DFT results

Calculations on GaAgCs2F6 (Fm-3m, cubic) with r²SCAN yield a mass per unit volume of 5.446 g/cc, a nearest-neighbor distance averaged over all atoms of 2.210 Å, a unit-cell edge length a of 8.793 Å and a mean separation ⟨d⟩ between cesium and its 12 closest neighbors of 3.122 Å.